{"compound": "Al/Ni-terminated NiAl(110) with adsorbed NiI", "method": "RPBE//rev-vdW-DF2", "remark": "the same calculation in rev-vdW-DF2 missed its lab check", "ΔEf (vs. Ni(s), HI(g), H2(g)) [eV]": -0.49}
{"compound": "Si2Cl6* → SiCl2SiCl3* + Cl* on the Si-terminated tetragonal MoSi2(112) surface", "method": "RPBE//rev-vdW-DF2", "remark": "not checked against measurements", "ΔE of reaction with adsorbates at infinite separation [eV]": -1.38}